Simulation summary

Within r2SCAN+rVV10 with HSE06 band edges, tetragonal silver pertechnetate (001) with a tetragonal SmSF(001) overlayer (remark: 4f levels left out) is found to have a band offset VBM(film) − VBM(substrate) of 0.902 eV and a band offset CBM(film) − CBM(substrate) of 0.424 eV. Within r2SCAN+rVV10, Amm2 BaTiO3(100) on P4/nmm LaCuOS(001) is found to have a work of separation (WoS) of 1.67 J/m2, a minimum atom–atom distance between film and substrate of 1.91 Å and an interface dipole (ID) of 0.541 eV.